## TaTe₂H [R3m, No. 160], Bi-for-Te substitution (Bi_Te) (site 2 of 2), substitution level 1/32
r²SCAN+D3(BJ) results
remark: doubtful
lattice constant c: 22.08 Å

## magnesium germanium phosphide [I4̄2d, No. 122], F-for-P substitution (F_P), substitution level 1/20
HSE06 hybrid DFT results
lattice constant c: 10.35 Å
mean distance from the doped site to its 4 nearest neighbours: 2.439 Å
change in volume per atom: -1.887 %

## Ag₅Se₄ [I4/m, No. 87], Sb-for-Ag substitution (Sb_Ag) (6-fold site), substitution level 1/15
GGA-PBEsol results
lattice constant c: 4.185 Å
mean distance from the doped site to its 6 nearest neighbours: 2.882 Å
change in volume per atom: 0.560 %

## Zr₆C₂N [P3̄1m, No. 162], Nb-for-Zr substitution (Nb_Zr), substitution level 1/18
r2SCAN meta-GGA results
lattice constant c: 5.356 Å
mean distance from the doped site to its 3 nearest neighbours: 2.204 Å
change in volume per atom: -1.214 %

## gray arsenic [R3̄m, No. 166], substitutional Pb dopant (Pb_As), 12.5% Pb doping, +2.4% biaxial strain in the (0001) plane
rev-vdW-DF2 results
remark: doubtful
lattice constant c: 11.04 Å

## red lead [P4₂/mbc, No. 135], Se-for-O substitution (Se_O) (site 2 of 2), substitution level 1/16
r2SCAN meta-GGA results
lattice constant c: 6.723 Å
mean distance from the doped site to its 3 nearest neighbours: 2.722 Å
change in volume per atom: 2.290 %

## HgZnTe₂ [P6₃mc, No. 186], Ga-for-Zn substitution (Ga_Zn), substitution level 1/8
r2SCAN meta-GGA results
remark: doubtful: two programs disagree under PBEsol
lattice constant c: 14.71 Å
mean distance from the doped site to its 4 nearest neighbours: 2.780 Å

## bromine nitrate [P2₁2₁2₁, No. 19], S-for-O substitution (S_O) (site 2 of 3), x_S = 8.33%
HSE06+D3 results
lattice constant c: 11.99 Å
change in volume per atom: 9.329 %

## platinum(II) sulfide [P4₂/m, No. 84], Ca-for-Pt substitution (Ca_Pt) (site 3 of 3), x_Ca = 12.5%
HSE06 hybrid DFT results
lattice constant c: 6.745 Å
mean distance from the doped site to its 4 nearest neighbours: 2.676 Å
change in volume per atom: 6.226 %

## Y₃Sc₂Al₂N₇ [R3̄m, No. 166], Lu-for-Y substitution (Lu_Y) (site 2 of 2), substitution level 1/9
r2SCAN meta-GGA results
remark: doubtful
lattice constant c: 54.96 Å

## La₂Pd₄Sn₃Ge [C222, No. 21], Zn-for-Sn substitution (Zn_Sn) (4-fold site), substitution level 1/9
r2SCAN meta-GGA results
lattice constant c: 10.44 Å
mean distance from the doped site to its 4 nearest neighbours: 2.505 Å
change in volume per atom: -1.389 %

## layered perovskite distrontium ruthenate, Cl-for-O substitution (Cl_O) (next to 2 Ru), x_Cl = 5%
r2SCAN meta-GGA results
lattice constant c: 12.84 Å
mean distance from the doped site to its 2 nearest neighbours: 2.260 Å
change in volume per atom: 4.164 %

## CaSb2O4 [C2/m]
GGA-PBEsol results
remark: doubtful
lattice constant c: 6.394 Å

## Ca₂Pd₃Al₄Ge [P4̄m2, No. 115], Si-for-Al substitution (Si_Al) (site 3 of 3), x_Si = 25%
r2SCAN meta-GGA results
lattice constant c: 10.78 Å
mean distance from the doped site to its 5 nearest neighbours: 2.506 Å
change in volume per atom: -2.243 %

## Bi₂MoO₆ [P4₂/mnm, No. 136], Sb-for-Bi substitution (Sb_Bi), substitution level 1/8
r2SCAN meta-GGA results
remark: doubtful
lattice constant c: 10.44 Å

## trigonal Se [P3121], Cu substituting for Se, 11.1% Cu
r²SCAN+rVV10 results
lattice constant c: 4.865 Å
mean distance from the doped site to its 2 nearest neighbours: 2.402 Å
change in volume per atom: -11.81 %